compound & symmetry & method & remark & result & observed \\
\hline
HgTe & #62 & HSE06 & - & calculated smallest direct band-gap energy E_g,dir 1.67 eV & HgTe (zincblende, F-43m): band gap 0.0 eV (298 K, zero-gap, direct) \\
Y6RuI10 & P-1 & HSE06 & - & calculated smallest direct band-gap energy E_g,dir 0.74 eV & - \\
BeSiAsP & #24 & r2SCAN & - & calculated smallest direct band-gap energy E_g,dir 1.37 eV & - \\
NaAu3HfSe4 & P-43m & HSE06 & - & calculated smallest direct band-gap energy E_g,dir 1.16 eV & - \\
Ac3SbO3F3 & R3m & HSE06 & - & calculated smallest direct band-gap energy E_g,dir 2.27 eV & - \\
RbTaF6 & #166 & HSE06 & - & calculated smallest direct band-gap energy E_g,dir 8.54 eV & - \\
sulvanite-type Cu3TaS4 & - & r²SCANh & - & calculated smallest direct band-gap energy E_g,dir 3.26 eV; density 4.97 g/cc; energy above the convex hull of competing phases -76 meV/atom & - \\
SnGe2O6 & P42/mnm & PBEsol & - & calculated smallest direct band-gap energy E_g,dir 1.15 eV & - \\
Cs2MgSiO4 & I-4 & HSE06 & - & calculated smallest direct band-gap energy E_g,dir 6.00 eV & - \\
KMgAs & P4/nmm & r²SCANh & - & calculated smallest direct band-gap energy E_g,dir 2.27 eV; density 2.87 g/cc; energy above the convex hull of competing phases -124 meV/atom & - \\
Mg(OH)2·H2O & #1 & HSE06 & - & calculated smallest direct band-gap energy E_g,dir 5.94 eV & - \\
orthorhombic Al2W3O12 & - & HSE06 & - & calculated smallest direct band-gap energy E_g,dir 6.25 eV; density 5.00 g/cc; energy above the convex hull of competing phases -11 meV/atom & density 5080 kg/m³, or 5.08 g/cm³ \\
ScAlF6 & Fm-3m & PBE0 & - & calculated smallest direct band-gap energy E_g,dir 10.00 eV; density 2.78 g/cc; energy above the convex hull of competing phases -7 meV/atom & - \\
Pr2O3 & #206 & HSE06 & 4f levels left out & calculated smallest direct band-gap energy E_g,dir 5.09 eV & - \\
Rb2AgAuF8 & #69 & HSE06 & - & calculated smallest direct band-gap energy E_g,dir 3.46 eV & - \\
AlAcCl6 & #11 & HSE06 & - & calculated smallest direct band-gap energy E_g,dir 6.36 eV & - \\